With r2SCAN+U, we obtain for rhombohedral B2CaMnO6 in #148 (T = 300 K) a percentage ratio of third-order to harmonic forces under classical thermal sampling of 13, a four-phonon share of heat-carrying phonon scattering in per cent of 4 and a wave-like tunneling share of κL in percent of 2.